Compound; Case; Method; Remark; Isotropic component of the ¹⁷⁷Hf hyperfine tensor [MHz]; Dipolar ¹⁷⁷Hf hyperfine coupling constant T (A∥ = a_iso + 2T) [MHz]
ferroelectric orthorhombic HfO2; complex of a vacant O site and Si substituting for Hf, charge -3, spin 1/2, on the O site with 3 Hf at a mean 2.10 Å, about C1 symmetry, nucleus: Hf with 6 O at 2.03 to 2.23 Å, 3.14 Å from the atom with the most spin; hybrid DFT (HSE06); "hardly checked against measurements for such a metal; the electron may be partly the host's own; the orbital term is left out, and may be large; the isotropic part lacks core polarization"; 195; 10.1